r2SCAN predicts that an O atom (bonded to 1 In and 2 Zn; 3.37 Å from the defect) at an O vacancy (charge +2; the missing O was bonded to 3 In and 1 Ga; nearest metals In at 2.4 Å, In at 2.6 Å, Ga at 2.7 Å, In at 3.0 Å and Zn at 3.6 Å) in amorphous InGaZnO4 of low density (4.75 g/cm³) (remark: not checked against measurements; a learned potential made the glass; the structure isn't a minimum in HSE06; includes a lasting rearrangement of the glass; without the cell's charged background, about 0.2 eV higher per unit of positive charge; with the core hole its sign may differ) has an initial-state ΔBE(O 1s) vs. the O mean in the defect-free film of 0.28 eV and an initial-state O 1s core-level binding energy shift relative to the same atom in the defect-free structure of 0.46 eV.